- gas-phase dissociation SeHPh → SePh + H: ωB97M-V//ωB97X-D3(BJ) (remark: not checked against measurements) ΔE$_{diss}$(0 K) 3.00 eV
- melt-quenched amorphous InGaZnO$_4$ (quench rate 3 K/ps), In atom (bonded to 5 O; to 6 O without the defect; 2.72 Å from the defect) at interstitial H (charge -1; as a hydroxyl; nearest metals Zn at 2.3 Å, Zn at 2.6 Å, Zn at 2.6 Å, In at 2.7 Å and Zn at 2.9 Å): HSE06 on r2SCAN geometries (remark: such values missed their lab check, which had only other elements; a learned potential made the glass; metals trap two of the electrons, and in HSE06 such forms are almost never as stable as charge +1; includes a lasting rearrangement of the glass; the sign means little, as η is near 1) ¹¹⁵In quadrupolar coupling constant C_Q 159 MHz
- wurtzite-type GaN with ytterbium substituted on 8.33% of the cation sites, stress-free, Ga$_{44}$Yb$_4$N$_{48}$ SQS supercell, one configuration: LDA (remark: the same calculation in r2SCAN+rVV10 missed its lab check) ε∞ (E ⊥ c) 5.83, ε$_∞$,∥ 6.00
- surface reaction CHCHCHCH(CH)O* + O* ⟶ CHCHCHCH(C)O* + OH* on the Mo(111) slab: r2SCAN+rVV10//rev-vdW-DF2 (remark: the same calculation in rev-vdW-DF2 missed its lab check) reaction barrier referenced to the separately adsorbed reactants 1.10 eV
- (10-10) surface of AlN with one NH$_2$ group bound to each outermost aluminum atom and one hydrogen atom to each outermost nitrogen atom, surface N atom (bonded to 2 H and Al, and to Si of the adsorbate; 0.1 Å above the adsorbate-free surface's top heavy atom) beside the adsorbed product of the step N-H* + SiH2Cl2 → N-SiH2Cl* + HCl, surface coverage 1.08 nm⁻²: r2SCAN on r2SCAN+rVV10 geometries (remark: the product may have lower forms) Bader effective charge of nitrogen in the ground state -1.65 e, q$_{Bader}$(N) with the core hole (hole charge included) -1.43 e
- a-InGaZnO (In:Ga:Zn = 10:1:1), O atom (bonded to 3 In; 3.96 Å from the defect) at interstitial H (charge -1; as a hydroxyl; nearest metals In at 2.6 Å, Ga at 2.7 Å, In at 2.7 Å, In at 2.7 Å and In at 2.8 Å): HSE06 on r2SCAN geometries (remark: such values missed their lab check; a learned potential made the glass; it may ionize in a larger cell; metals trap two of the electrons, and in HSE06 such forms are almost never as stable as charge +1) C_Q(¹⁷O) 4.81 MHz
- quartz (SiO$_2$) (space group P3$_2$21, #154), $\mathrm{Cu_{Si}}$ center, net spin moment: 3 μB for charge 0, 2 μB for charge -1: DD-r2SCAN (remark: the carrier changes its orbital on the way; a real capture probably passes through an excited state; such barriers missed their lab check, and real ones can be far lower) Marcus hole-capture barrier, q = -1 0.50 eV
- single titanium adatom on suspended monolayer ZrS$_2$ (1T polytype) without defects: r2SCAN+rVV10 (remark: this method missed its lab check; may not be converged) E$_b$ at the lowest-energy site, relative to the free atom (positive = bound) 4.59 eV, transition-state energy for penetration relative to the free atom -1.70 eV, ΔE at the most stable site vs. bulk Ti 0.28 eV, energy relative to bulk Ti at the transition state for passing through 3.17 eV